Calculated properties

formula, space group, case, method, remark, result
Ti2AlN, "P63/mmc, #194", Y substituting for Ti, DFT (r2SCAN), -, QTAIM atomic charge q(Y) 1.48 e; magnetic moment on the Y atom 0 μB; relaxation volume 12.7 Å³; minimum Y-N distance 2.29 Å; minimum Y-Al distance 2.87 Å
unbroken Al-O bond near the interface between amorphous Al2O3 and a single WSe2 layer, -, "1.8 Å into the amorphous Al2O3 from interface 1, total charge 0, reaction: among the atoms of Al-O + H2, a step that breaks Al-O and H-H and forms Al-H, Al-O and O-H", HISS, one path at one site in one model; a more direct path may be much lower; an end point may not be fully relaxed; not checked against measurements, transition-state energy relative to the isolated neutral site and gas-phase H2 2.03 eV
atomic N on Mo(110) pre-covered by ethylbenzene at 1.7 molecules/nm², -, "1.75 nm² cell, PhEt: ethylbenzene", r2SCAN+rVV10//rev-vdW-DF2, the same calculation in rev-vdW-DF2 missed its lab check on clean surfaces; the search may have missed a lower arrangement of the layer, ΔEf [NH3(g)/H2(g) reference] -1.06 eV
reaction Ru(C2H5)Cp(CO)2* → RuCp(CO)2* + C2H5* on Ru(0001) precovered with 7.5 CO per nm², -, simulation cell of 1.59 nm² in the surface plane, optB88-vdW//rev-vdW-DF2, the same calculation in rev-vdW-DF2 missed its lab check on clean surfaces' barriers, "forward activation barrier from the adsorbed reactant 0.58 eV; ETS relative to the gas-phase reactant -1.71 eV; change in apparent activation energy relative to the clean surface, both measured from the gas phase 0.44 eV"
V2AlC, P63/mmc, "MAX-phase structure, in tension along [0001], other stresses relaxed", DFT (r2SCAN), -, true axial stress σt under 1% tensile strain 2.93 GPa; true axial stress σt under 2.5% tensile strain 7.27 GPa; true axial stress σt under 5% tensile strain 14.1 GPa; true axial stress σt under 7.5% tensile strain 20.3 GPa; true axial stress σt under 10% tensile strain 25.4 GPa; true axial stress σt under 12.5% tensile strain 29.4 GPa
"a-InGaZnO4 (low density, 5.24 g/cc)", -, "Zn atom (neighbours O at 1.95, 1.99 and 2.03 Å; H at 1.65 Å; nearest metal Ga at 2.74 Å; 1.65 Å from the defect) at an O vacancy with one H 2.1 Å away (charge -1; as H on metal; the missing O was bonded to 2 Ga and 1 Zn; the metals nearest to the vacant site are Ga at 1.4 Å, Ga at 1.4 Å, Zn at 1.9 Å, Ga at 3.8 Å and In at 3.8 Å)", r2SCAN ΔSCF, "not checked against measurements; a learned potential made the glass; metals trap two of the electrons, and in HSE06 such forms are almost never as stable as charge +1; without the cell's charged background, about 0.2 eV higher per unit of positive charge", Zn 2p core-level binding energy shift relative to the Zn average in the defect-free film 0.03 eV
the aqueous cleavage of the Zr-O bond of Zr(OSiH3)2(OH)-OSiH3 (a cluster model of a silicate of Zr) by HF, -, "3 further explicit waters, etchant at 1 mol/L, a path on which the metal first binds the new group", r2SCAN-D4/SMD//B3LYP-D4, "this method missed its lab check; the metal has fewer neighbors than in many solids, so may react far more easily than its film; the metal may hold too few waters; ωB97M-V's barriers on metals are below measured ones; forms with a further bridge, which can be much lower, were left out", activation free energy at 25 °C (largest rise from the reactants or any earlier minimum) 51.8 kJ/mol; lg(k/s⁻¹) per bond from Eyring theory at 25 °C and c(etchant) = 1 mol/L 3.7
4H-SiC, -, "complex of Ti substituting for Si and interstitial N, 4H polytype, charge +2, spin 1/2, on the quasi-cubic site of Si, about Cs symmetry, nucleus: Ti with 5 C at 1.96 to 2.79 Å, 1 N at 2.15 Å and 2 Si at 2.64 Å, part of the defect, 2.15 Å from the atom with the most spin", r2SCAN on HSE06 geometries, not checked against measurements, CQ(⁴⁷Ti) 56.2 MHz